Simulation summary

A neutral calcium vacancy in CaYRhPd in F-43m (32-atom supercell, elemental reference states) was studied in DFT (PBEsol), where its ΔEf equals 2.8 eV.
Within vdW-DF-cx, a neutral barium vacancy in BaMg2AuZn in I4mm (25-atom supercell, elemental reference states) (remark: doubtful: it includes the strain energy of another functional's geometry) is found to have a ΔEf of 3.0 eV.
Within HSE06 hybrid DFT, a neutral nickel vacancy in Na2NiVF7 in Imma (44-atom supercell, elemental reference states) (remark: not the ground state; doubtful: it includes the strain energy of another functional's geometry) is found to have a ΔEf of 5.1 eV.
A neutral Rh-on-Ge antisite (5-fold site) in La2Rh4ZnGe3 in P-4m2 (30-atom cell, from the pure elements) was studied in r2SCAN meta-GGA, where its ΔEf equals 1.9 eV.
A neutral chromium vacancy (site 3 of 3) in Ti3Cr3CN5 in P3m1 (48-atom supercell, elemental reference states) was studied in HSE06 hybrid DFT (remark: not the ground state; doubtful: it includes the strain energy of another functional's geometry), where its ΔEf equals 3.6 eV.
Within r2SCAN meta-GGA, neutral interstitial copper in alpha-tungsten diphosphide (phosphorus-rich, 36 atoms/cell) is found to have a ΔEf of 2.3 eV.
Within HSE06 hybrid DFT, a neutral Al-on-Ni antisite in NiCu2Al4 in I4/mmm (28-atom cell, from the pure elements) (remark: doubtful: it includes the strain energy of another functional's geometry) is found to have a ΔEf of 2.7 eV.
Within r2SCAN meta-GGA, neutral interstitial hydrogen in CaInVF6 in P312 (27-atom supercell, elemental reference states) (remark: doubtful: it includes the strain energy of another functional's geometry) is found to have a ΔEf of 1.6 eV.
Neutral antisite iodine on the bismuth sublattice in YbBi2O4I in P4/mmm (32-atom supercell, elemental reference states) was studied in r2SCAN meta-GGA (remark: doubtful), where its ΔEf equals 3.2 eV.
Within r²SCAN+SOC, a neutral carbon self-interstitial in ScTi2InC in P4/mmm (30-atom supercell, elemental reference states) (remark: doubtful: it includes the strain energy of another functional's geometry) is found to have a ΔEf of -0.6 eV.
A neutral aluminum vacancy (next to 1 As and 3 Sb) in In2Al2AsSb3 in P3m1 (32-atom supercell, elemental reference states) was studied in HSE06 hybrid DFT (remark: doubtful: it includes the strain energy of another functional's geometry), where its ΔEf equals 3.4 eV.
A neutral lanthanum vacancy (13-fold site) in La2RhPtZn4 in Amm2 (32-atom supercell, elemental reference states) was studied in r2SCAN meta-GGA, where its ΔEf equals 3.2 eV.
A neutral iridium vacancy (7-fold site) in La3Ir7Cu2 in C2/m (36-atom supercell, elemental reference states) was studied in optPBE-vdW (remark: doubtful: it includes the strain energy of another functional's geometry), where its ΔEf equals 1.5 eV.
Within HSE06 hybrid DFT, a neutral magnesium vacancy (next to 3 Ni and 5 Rh) in Mg4Rh3Ni in R-3m (32-atom supercell, elemental reference states) (remark: doubtful: it includes the strain energy of another functional's geometry) is found to have a ΔEf of 3.6 eV.
A neutral barium self-interstitial in BaPtGa in P2_13 (24-atom supercell, elemental reference states) was studied in r2SCAN meta-GGA (remark: doubtful: it includes the strain energy of another functional's geometry), where its ΔEf equals 2.5 eV.
Within HSE06+D3(BJ), a neutral selenium vacancy (site 4 of 4) in TaPt3Se8 in P-3m1 (36-atom supercell, elemental reference states) (remark: doubtful: it includes the strain energy of another functional's geometry) is found to have a ΔEf of 2.2 eV.